First-principles data

When Al6CoRu3 (P3m1) (+1% [1-100] uniaxial strain, lateral dimensions fixed) is calculated with PBEsol, the ⟨d_NN⟩ is 2.475 Å, the shortest Ru nearest-neighbour distance is 2.464 Å and the maximum first-shell bond length around ruthenium is 2.859 Å.